* ScCoSi in Pnma: DFT-r2SCAN B0 127 GPa
* Ni3Cu2Ga in Cmmm: DFT-r2SCAN B0 191 GPa
* IrVI6 in No. 162: r2SCAN+D4 B0 12 GPa
* CrGeSbO6 in No. 113: r2SCAN+U B0 221 GPa
* Fe7Co2 in No. 164: DFT-r2SCAN B0 195 GPa
* V4SiSe4S4 in No. 216: DFT-r2SCAN B0 55 GPa
* Cd2GeSiAs4 in No. 82: DFT-r2SCAN B0 65 GPa
* LiVSi2O6 in C2/c: r2SCAN+U+rVV10 B0 134 GPa
* Hg3S2F2 in No. 199: r2SCAN+rVV10 B0 48 GPa
* Ge3Te4 in No. 166: r2SCAN+D4 B0 36 GPa
* KGe3As3 in No. 62: r2SCAN+rVV10 B0 21 GPa
* HfNbO4 in No. 109: DFT-r2SCAN B0 231 GPa
* Bi2O2Te in No. 139: DFT-r2SCAN B0 80 GPa
* MnCo5Ga4 in No. 123: DFT-r2SCAN B0 177 GPa
* Fe11Si5 in No. 221: DFT-r2SCAN B0 230 GPa
* Ho5Ni19P12 in No. 189: DFT-r2SCAN B0 178 GPa